Formula & Case & Method & Remark & Transition-state level, with the zero of energy at the separated reactants [eV] \\
\hline
a-HfO₂ slab with 6.7 surface OH per nm² & reaction [C5H7O2]* + HfCpCl3 → Cl* + [C5H7O2]Hf(C5H5)Cl2* (HfCpCl3 = trichloro(cyclopentadienyl)hafnium) at a full inhibitor layer of acetylacetone (enol) (bound by Hacac + OH* → C5H7O2* + H2O; 3.3 per nm²), 1.19 nm² supercell & r2SCAN+rVV10 & not checked against measurements; from a constrained structure, not a true saddle; one patch of a glass that a learned potential made; the true top may be higher & 0.87 \\